With HSE06, we obtain for CdRb2F6 in Fm-3m (remark: doubtful: a missing or small moment may come from starting with too little spin, or none) a density of states N(E) averaged over approximately E_F ± 0.2 eV of 0.936 states/eV per atom. Calculations on WOBr3 in C2/m (ε_[100] = -2%, uniaxial) with r2SCAN+rVV10 yield an a of 12.82 angstrom, a unit-cell edge length b of 3.759 angstrom, a unit-cell parameter c of 11.27 angstrom, a density of 6.003 g/cm3, an average nearest-neighbour interatomic distance of 2.245 angstrom and a minimum first-shell coordination distance d_min of Br of 2.413 angstrom. In experiments on unstrained WOBr3 (phase not stated), the density is 5.87 g/cm³. Calculations on NbHfB2 in Amm2 with r²SCAN yield an average volume per atom of 12.1 Å3/atom. Calculations on CdPbSSe in P6_3mc with GGA-PBEsol yield an average volume per atom of 31.3 Å3/atom. With HSE06, we obtain for Ga3Ni3Co3Zr2Hf in Imm2 a density of states N(E) averaged over approximately E_F ± 0.4 eV of 0.128 states/eV per atom, a spin polarization around the Fermi energy of 97.20 % and a maximum atom-resolved spin moment of 1.673 Bohr magnetons. Calculations on Al3In5Sb8 in Cm with r²SCAN yield an electron effective mass of 0.05 m_e. Calculations on AlZnIr2 in I4/mmm with HISS yield a computed electronic band gap of 0.00 eV. With rVV10, we obtain for CuNiC4N4 in Cmcm (remark: doubtful) a harmonic average of the effective mass of holes over crystal directions of 3.451 m_e. Calculations on alpha-PbO2 in Pbcn (+1.2% shear strain between [001] and [100]) with PET-MAD-S 1.6 (machine-learned potential) yield an energy difference ΔE with respect to the unstrained lattice of 0.327 meV per atom and a shear stress τ of 0.636 GPa. With MACE-MPA-0 (machine-learned potential), we obtain for BiInVF6 in P3 (remark: doubtful: it relaxed to a cell whose proportions differ from the given one's by over 8%) a bulk modulus B_0 of 33 GPa. With M08-SO, we obtain for TaScO4 in C2/c ((001) biaxial strain, ε = -3.6%) a computed E_g^dir of 8.678 eV. With LAK, we obtain for Ta6C5 in C2/m (remark: doubtful: it includes the strain energy of another functional's geometry) an E_form of -0.69 eV/atom. With optB88-vdW, we obtain for AlInMgSeS3 in P1 (remark: doubtful: it includes the strain energy of another functional's geometry) a ΔE_mix vs. I-4 MgInAlSe4 and I-4 MgInAlS4 of 2.612 meV per atom. With SevenNet-0 (machine-learned potential), we obtain for Co2AlGe in P4/mmm a G_VRH of 50.42 GPa, an E_VRH of 139.0 GPa, a single-crystal elastic constant C11 of 255.0 GPa, a single-crystal elastic constant C12 of 114.6 GPa, a single-crystal elastic constant C13 of 185.2 GPa and a single-crystal elastic constant C33 of 273.9 GPa. Calculations on MgInBr2Cl in P4/mmm (+2% uniaxial strain along [110]) with HSE06 yield a lowest zone-centre optic mode frequency (negative when imaginary) of -30.00 cm⁻¹. Calculations on Al3Ni2Mn in P4/mmm with r2SCAN+SOC yield a total magnetic moment per atom of 0.43 μ_B/atom. Calculations on Sc2TeS in R-3m with SevenNet-l3i5 (machine-learned potential) yield an E_form of -1.55 eV/atom. With GGA-PBEsol, we obtain for Ga4PAs2Sb in I-4 an average volume per atom of 23.3 Å3/atom. With r²SCAN, we obtain for Ca3N2 in P-3m1 ((10-10) biaxial strain, ε = -1.2%) an energy difference ΔE with respect to the unstrained lattice of 0.774 meV per atom and a mean in-plane stress σ_∥ (positive = tensile) of -0.596 GPa. Calculations on YInSc2N4 in P2/m with N12 (remark: without LO-TO splitting) yield a highest-frequency Γ mode without LO–TO splitting of 610 cm⁻¹. Calculations on CGe2Si5 in P3m1 (+0.75% [11-20]/[1-100] shear strain) with r²SCAN yield an average nearest-neighbour interatomic distance of 2.224 angstrom, a minimum first-shell coordination distance d_min of C of 2.016 angstrom and a longest C bond length in the first coordination shell of 2.237 angstrom. Calculations on LiGaTe2 in P3m1 with SOGGA11 yield a computed electronic band gap of 0.00 eV. As measured, LiGaTe2 (chalcopyrite, I-42d) has a band gap of 2.31 eV. With r²SCAN, we obtain for Nb3TaAs2P2 in Cm an average distance from Nb to its 6 nearest neighbors of 2.584 angstrom and an average distance from Ta to its 6 nearest neighbors of 2.580 angstrom. With SevenNet-0 (machine-learned potential), we obtain for PbSn2Ca3S6 in C2/m an average volume per atom of 24.8 Å3/atom.